PBEsol predicts that MnNi2 [Pnma, orthorhombic] has a density of electronic states g(E) within roughly 0.4 eV on either side of the Fermi level of 1.120 states/eV per atom and a largest atomic spin magnetic moment of 2.854 μ_B.
HSE06 gives SrMoTeO6 [P312] (on the lattice of SrMnTeO6) a calculated smallest valence-to-conduction band gap at the same k-point of 1.513 eV, an elastic modulus C11 of 233.1 GPa, an elastic modulus C12 of 211.9 GPa, an elastic modulus C13 of 90.14 GPa, an elastic modulus C33 of 150.4 GPa and an elastic modulus C44 of 48.68 GPa.
GW (G0W0@r²SCAN) predicts that ZnSiCl6 [R-3] has a calculated bandgap energy of 4.64 eV.
r²SCAN+D3(BJ) predicts that ordered Hf0.6Ti0.4Se1.8Te0.2 [P3m1, trigonal] (under uniaxial strain of -3% in the [11-20] direction) has a strain energy of 8.357 meV/atom and a uniaxial tensile stress (negative in compression) of -3.576 GPa.